According to DFT-HSE06, C8H10N8O2 (space group P21/c) has a calculated band gap of 3.9 eV. According to DFT-r2SCAN, ZrAl2 (space group P63/mmc) has a volume of 18 Å³/atom. According to r2SCAN+U+rVV10, Na2MnBr2Cl2 (space group Cmmm) has an electrons per atom (filled shells, Mn 3d) of 5.2, a band centre from the valence band top (filled shells, Mn 3d) of -3.14 eV, an electrons per atom (filled shells, Br 4p) of 5.6, a band centre from the valence band top (filled shells, Br 4p) of -1.98 eV, an electrons per atom (filled shells, Cl 3p) of 5.7 and a band centre from the valence band top (filled shells, Cl 3p) of -2.54 eV. At the DFT-r2SCAN level, the 99Ru Mössbauer parameters of Sr3MgRu2O9 (space group P-3m1) shows an isomer shift against Ru metal (Ru) of 0.09 mm/s, a quadrupole coupling (Ru) of -0.04 mm/s, a field gradient Vzz (Ru) of -0.54 ×10²¹ V/m² and a field gradient's asymmetry (Ru) of 0.00.